At the WC level, Ta2GaC MAX phase (under biaxial strain of -1.2% in the (0001) plane) shows a density of states within about 0.2 eV of the Fermi level of 0.372 states/eV per atom.